Crystal & Space group & System & Theory & Remark & Result \\
\hline
reaction Mo((CH3)3CN)(N(CH3)2)* → Mo((CH3)3CN)* + N(CH3)2* on Si-terminated tetragonal MoSi2(112) & - & - & harmonic transition-state theory on RPBE//rev-vdW-DF2 & only an estimate, as no saddle converged & log10 of the forward rate constant in s⁻¹ at 200 °C 4.9; log10 of the forward rate constant in s⁻¹ at 300 °C 6.3; log10 of the forward rate constant in s⁻¹ at 400 °C 7.3; log10(k_rev/s⁻¹) at 300 °C, per site at unit coverages 2.9 \\
an NbOI2-type monolayer of NbOCl2 & - & at -2% strain along the halogen-bridged axis with the other axis held, in a form with no polar shift, on the polar form's lattice & r2SCAN+rVV10 & not checked against measurements & E_rel (reference: polar structure) 39.15 meV per 8-atom cell \\
aqueous oxidation of the Si-As bond of SiH2(OH)-AsH2 (a cluster model of arsenic-doped silicon) by peracetic acid & - & 3 further explicit waters, etchant at 1 mol/L, multistep oxidation & ωB97M-V/C-PCM//B3LYP-D4 & this method missed its lab check; the change with temperature is unreliable; B3LYP-D4 and ωB97M-V disagree, so the saddle may be misplaced & log10 of the reaction rate per bond in 1/s from the Eyring equation at 80 °C with 1 M etchant -3.0 \\
alpha-quartz silicon(IV) oxide & - & complex formed by zirconium at the silicon position and a native oxygen interstitial, charge 0, atom: Zr with 5 O at 1.94 to 2.17 Å, part of the defect & r2SCAN ΔSCF & such values missed their lab check, which had only other elements & Zr 3d XPS chemical shift vs. Zr on the Si site (q = 0) 0.03 eV; initial-state Zr 3d binding-energy shift with respect to the Zr_Si defect with charge 0 0.11 eV; final-state contribution to the Zr 3d core-level shift relative to Zr on the Si site in charge state 0 -0.08 eV \\
amorphous phase of InGaZnO₄ (3 K/ps quench) & - & In atom (neighbours O at 2.06, 2.15, 2.17, 2.18, 2.42 and 2.50 Å; nearest metal In at 3.11 Å; 3.95 Å from the defect) at an O vacancy (charge +1; the missing O was bonded to 2 In, 1 Ga and 1 Zn; nearest metals Ga at 1.5 Å, Zn at 2.0 Å, In at 2.1 Å, In at 2.6 Å and Zn at 3.3 Å) & HSE06 on r2SCAN geometries & not checked against measurements; a learned potential made the glass; this method's Ga and In couplings were 30 to 70% too small in two measured radicals; the isotropic part lacks core polarization; this form is never the stable one in HSE06 & a_iso(¹¹⁵In) 100 MHz; ¹¹⁵In hyperfine interaction along the principal axis of weakest coupling 95.0 MHz; principal ¹¹⁵In hyperfine coupling constant of intermediate magnitude 96.0 MHz; largest-magnitude principal value of the ¹¹⁵In hyperfine tensor 107 MHz \\
the gas-phase dissociative ionization e⁻ + CH2CHO → CH2=C=O⁺ + H + 2 e⁻ & - & parent molecule: vinoxy radical & r2SCAN-D4//ωB97X-D3(BJ) & not checked against measurements & thermodynamic threshold energy at 0 K 11.04 eV \\
reaction Ti(N(CH3)2)3Cp(g) + Si2H6(g) → TiSi2(s) + 3 CH3NCH2(g) + 5/2 C2H4(g) + 2 H2(g) & - & - & RPBE//rev-vdW-DF2 & this method missed its lab check, putting depositions too far uphill & ZPE-uncorrected reaction energy (electronic energies only) 2.51 eV; Gibbs free energy of reaction at 200 °C and 1 bar partial pressure of each gas -1.60 eV; Gibbs free energy of reaction at 300 °C and 1 bar partial pressure of each gas -2.39 eV; Gibbs free energy of reaction at 400 °C and 1 bar partial pressure of each gas -3.17 eV \\
cleavage of free InClI⁺ into InCl and I with the charge retained on the I fragment & - & - & ωB97M-V//ωB97X-D3(BJ) & not checked against measurements & 0 K dissociation energy 3.39 eV \\
beta-Si3N4 & P63/m & C on Si's site next to C on Si's site, charge -1, spin 1/2, about C1 symmetry, nucleus: C with 3 N at 1.45 to 1.47 Å, part of the defect and with the most spin & hybrid DFT (HSE06) & this charge is never the stable one & smallest-magnitude principal component of the carbon-13 HFC tensor 183 MHz; middle principal component of the carbon-13 HFC tensor (ordered by magnitude) 183 MHz; principal ¹³C hyperfine coupling constant of largest magnitude 404 MHz; part of the ¹³C hyperfine constant a_iso due to core-electron spin polarization -85.7 MHz \\
isolated neutral S–Ti atom pair & - & lowest electronic state found, relative to the separate atoms & scalar-relativistic MP2 & not checked against measurements & interatomic potential at 0.45 Å 1039.6 eV; interatomic potential at 0.5 Å 779.7 eV; interatomic potential at 0.6 Å 467.0 eV; interatomic potential at 0.7 Å 298.6 eV; interatomic potential at 0.8 Å 185.3 eV; interatomic potential at 0.9 Å 113.0 eV \\
an extra Mg atom in densified amorphous SiO2 & - & charge 0, mean over cells' lowest sites & PBEsol on r2SCAN geometries & not checked against measurements; the glass is a bond-switching model & heat of solution relative to bulk Mg 0.47 eV; insertion energy relative to an isolated Mg atom -1.24 eV \\
unimolecular decomposition of BF₂Br(g) to BFBr(g) and F(g) & - & - & r2SCAN-D4//ωB97X-D3(BJ) & not checked against measurements & energy required to break the bond at T = 0 K 7.00 eV \\
HfCl₄ adsorption complex on clean Ru(10-10) & - & coverage 1.09 per nm², intact & vdW-DF2 & - & length of the shortest adsorbate-to-surface Hf-Ru bond 2.65 Å \\
intermediate of the gas-phase ligand exchange Cu(iPr-amd) + SiH3N(CH3)2 → Cu(N(CH3)2) + SiH3N(C(CH3)(NCH(CH3)2))(CH(CH3)2) & - & singlet, with both the old and the new bonds; iPr-amd: N,N'-diisopropylacetamidinate & ωB97X-D3(BJ) & - & S − ΣS(free reactants) at 298 K, 1 bar -222.9 J/(mol K); length of the additional Cu-Si bond between the two reactants 2.35 Å; Mayer bond index of the additional Cu–Si bond joining the two reactants 0.19; Hirshfeld charge of the first reactant fragment 0.30 e \\
isolated neutral He–Ga atom pair & - & lowest electronic state found, relative to the separate atoms & scalar-relativistic r2SCAN & not checked against measurements & interatomic potential at 0.3 Å 523.4 eV; interatomic potential at 0.35 Å 356.8 eV; interatomic potential at 0.4 Å 254.1 eV; interatomic potential at 0.45 Å 187.6 eV; interatomic potential at 0.5 Å 142.3 eV; interatomic potential at 0.6 Å 85.42 eV \\
gaseous c-Si5H10 & - & name: cyclopentasilane & ωB97X-D3(BJ) & - & Si–H bond length 1.489 Å; minimum bond length d_min(Si–Si) 2.326 Å; greatest internuclear distance between two Si atoms bonded to each other 2.343 Å \\
AlCl₃ adsorbate on a hydroxylated Y₂O₃(111) surface (bixbyite structure) with a bridging OH coverage of 3.1 per nm² & - & coverage 0.52 per nm², intact & ωB97M-V//r2SCAN+rVV10 & not checked against measurements & binding energy relative to ½ Al₂Cl₆ (negative = more stable than ½ Al₂Cl₆) -3.48 eV \\
amorphous Ga-Zn oxide (Ga:Zn = 1:5) & - & Zn atom (bonded to 4 O; 3.96 Å from the defect) at interstitial H (charge +1; as a hydroxyl; nearest metals Zn at 2.4 Å, Zn at 2.5 Å, Zn at 2.5 Å, Zn at 2.6 Å and Zn at 2.6 Å) & LAK on r2SCAN geometries & such values missed their lab check; a learned potential made the glass & nuclear quadrupole coupling constant C_Q of ⁶⁷Zn 24.4 MHz \\
gaseous BH2(OiPr) & - & name: isopropoxyborane & binary-encounter-Bethe (BEB) theory on Hartree-Fock orbitals with an ωB97M-V threshold & not checked against measurements & Maxwellian EII rate coefficient at kT_e = 2 eV 1.2e-16 m³/s; Maxwellian EII rate coefficient at kT_e = 3 eV 1.3e-15 m³/s; Maxwellian EII rate coefficient at kT_e = 5 eV 1.1e-14 m³/s; Maxwellian EII rate coefficient at kT_e = 10 eV 6.8e-14 m³/s \\
NH₂ adsorbed on CO-precovered Mo(110) with 12.5 CO per nm² & - & 1.12 nm² cell & r2SCAN+rVV10//rev-vdW-DF2 & the same calculation in rev-vdW-DF2 missed its lab check on clean surfaces & formation energy with NH₃(g) and H₂(g) as reference states -0.94 eV; adsorption energy difference from the bare surface (positive if weaker) 0.36 eV \\
amorphous Ga-Zn oxide (Ga:Zn = 1:2) & - & O atom (bonded to 1 Ga and 3 Zn; 3.12 Å from the defect) at interstitial H (charge +1; as a hydroxyl; nearest metals Zn at 2.5 Å, Zn at 2.7 Å, Zn at 2.8 Å, Ga at 2.8 Å and Ga at 3.1 Å) & HSE06 on r2SCAN geometries & such values missed their lab check; a learned potential made the glass; includes a lasting rearrangement of the glass & ¹⁷O quadrupole coupling constant (C_Q) -3.49 MHz \\
wurtzite gallium mononitride & - & titanium interstitial, charge +3, spin 1/2, about Cs symmetry, nucleus: Ga with 4 N at 1.94 to 2.00 Å, 3.64 Å from the atom with the most spin, mean of 2 alike & DD-PBE0 on HSE06 geometries & the isotropic part lacks core polarization & isotropic hyperfine parameter a(⁶⁹Ga) 11.7 MHz; ⁶⁹Ga anisotropic hyperfine parameter b (A∥ = a + 2b) 0.94 MHz \\
hafnium metal (Hf) & No. 194 & Y on Hf's site at the I2 stacking fault on (0001) & DFT (r2SCAN) & this method missed its lab check & Δγ per 1% of sites (dilute random solution estimate) 4.9 mJ/m² \\
ZnCl⁻ formation through loss of neutral OH in DEA to gaseous ZnCl(OH) & - & - & B2GP-PLYP-D3(BJ)//ωB97X-D3(BJ) & not checked against measurements & thermodynamic threshold energy at 0 K 2.01 eV \\
gas-phase dissociative electron attachment e⁻ + InCl2(NEt2) → InCl(NEt2)⁻ + Cl & - & - & r2SCAN-D4//ωB97X-D3(BJ) & not checked against measurements & thermodynamic threshold energy at 0 K 1.23 eV \\
amorphous In-Ga-Zn oxide (In:Ga:Zn = 1:3:6) & - & 7 In atoms, defect-free, quenched sample 4 & DFT (r2SCAN) & not checked against measurements; a learned potential made the glass & mean In 1s core-level binding-energy shift in the initial-state approximation for the 3 sites bonded to 5 O, with respect to the mean of all In sites -0.05 eV; mean In 1s core-level binding-energy shift in the initial-state approximation for the 4 sites bonded to 6 O, with respect to the mean of all In sites 0.04 eV \\
antipolar orthorhombic (Pbca) HfO₂ with Si on 3.12% of cation sites and uncompensated O vacancies on 3.12% of O sites & - & stress-free, one quasi-random Hf31SiO62 cell & HSE06 on r2SCAN+rVV10 geometries & not checked against measurements & highest occupied electronic level measured from that of the polar Pca2_1 structure, with energies lined up at the anions -0.48 eV; CBM position referenced to the CBM of the polar Pca21 phase, using anion alignment -0.19 eV \\
Y-doped polar orthorhombic ZrO₂ (Pca2₁) with Y on 6.25% of cation sites, compensating vacancies on 1.56% of O sites, and the dopants filling adjacent cation planes normal to b in turn & - & stress-free, Zr30Y2O63 cell, uniform polarization reversal with oxygen crossing the cation planes, through Pbcm & r2SCAN+rVV10 & this method missed its lab check; real films switch at far lower fields & intrinsic Ec from the steepest slope of the path (forward) 14.7 MV/cm; intrinsic switching field from the maximum slope of the energy path, backward 14.7 MV/cm \\
fluorinated wurtzite ZnO(10-10), with 11.9 F per nm² & - & ligand transfer F* + AlCl(CH3)2 → CH3* + AlFCl(CH3), which hands CH3 to a top Zn atom (originally bonded to 4 F and 1 O), 1.34 nm² cell & ωB97M-V//r2SCAN+rVV10 & not checked against measurements; the surface is metastable, as it has a lower form & reaction energy ΔE = E(separated products) − E(separated reactants), lowest-energy surface structure found -0.50 eV \\
gas-phase dissociative ionization e⁻ + GaMe(NMe2)2 → GaMe(NMe2) + NMe2⁺ + 2 e⁻ & - & - & ωB97M-V//ωB97X-D3(BJ) & not checked against measurements; a ground state's spin is unsure; the ion is taken intact, though it has a lower isomer & thermodynamic threshold energy at 0 K 12.02 eV \\
Ta substituting for Al at the Σ5 (310)[001] symmetric tilt grain boundary in CsCl-type RuAl & - & substituting on the most compressed Al site, one solute atom per 0.84 nm² & DFT (r2SCAN) & not checked against measurements & segregation energy relative to a substitutional site in bulk RuAl (negative = favorable segregation) 1.20 eV \\
NH₂⁻ formation via the gas-phase ion-pair process B(NH₂) + e → NH₂⁻ + B⁺ + e & - & - & ωB97M-V//ωB97X-D3(BJ) & not checked against measurements & thermodynamic threshold energy at 0 K 13.28 eV \\